DD-r2SCANH gives C10H10O4Te2 (space group P-1) (P = 0.5 GPa) a calculated smallest direct gap of 4.774 eV.
DFT (PBEsol) predicts that Fe6Ni2Pt (space group P-3m1) has a lattice constant a of 2.559 Å, a lattice constant c of 18.69 Å, a density of 10.15 g/cm³ and a mean distance to the nearest neighbour of 2.504 Å.
PBE0 gives Ag2SSnTe3Zn (space group Cm) (-1% (001) biaxial strain) a calculated band gap of 1.1 eV.
MACE-MPA-0 (machine-learned potential) gives LaSc2Si4 (space group Immm) (-1% (001) biaxial strain) a volume of 19 Å³/atom.
r2SCAN+D3(BJ) gives Ag2Cl6Sn (space group R-3) (remark: doubtful) a hole mass (harmonic mean over directions) of 2.254 m_e.
HSE06 hybrid DFT gives Li7Cu (space group Fmmm) (on the lattice of Au7Cu) a calculated band gap of 0.0 eV.
BEEF-vdW gives WTi2S6 (space group P-6m2) a volume of 21 Å³/atom.
r2SCAN meta-GGA predicts that Rb5RhTeO2 (space group P4/mmm) (on the lattice of Rb5RhSeO2) has a shear modulus (Hill average) of 11.37 GPa, a Young's modulus (Hill average) of 29.93 GPa, an elastic constant C11 of 47.17 GPa, an elastic constant C12 of 11.45 GPa, an elastic constant C13 of 17.04 GPa and an elastic constant C33 of 61.76 GPa.
r2SCAN+rVV10 gives Pb2SeTe (space group P4/mmm) (in the Ba2TeSe lattice) a density of states within about 0.2 eV of the Fermi level of 0.441 states/eV per atom and a mean Fermi velocity of 3.197 10⁵ m/s.
r2SCAN meta-GGA gives CrCu2 (space group I4/mmm) (remark: not the ground state; doubtful) a bulk modulus of 199 GPa.
SevenNet-0 (machine-learned potential) predicts that LaAuOS (space group Cmme) has a bulk modulus of 73 GPa.
DFT (PBEsol) predicts that CuSbTe2 (space group Cmmm) has an energy of formation of 0.1 eV/atom.
r2SCAN meta-GGA predicts that NiAs-type CrS (space group P63/mmc) (on the lattice of NbS) has a longitudinal speed of sound in a polycrystal of 4.909 km/s, a transverse speed of sound in a polycrystal of 3.000 km/s and an elastic Debye temperature of 394.9 K.
rVV10 gives F (space group R-3m) (remark: doubtful: two programs disagree under rVV10) a mean electron mass of 1.64 m_e.
r2SCAN+D3(BJ) predicts that As2C2F12N2Te4 (space group P21/c) (P = 1 GPa) has a volume of 17 Å³/atom.
r2SCAN meta-GGA predicts that FeMn4Pd3 (space group Pmmm) has a net moment of 2.4 μB/atom.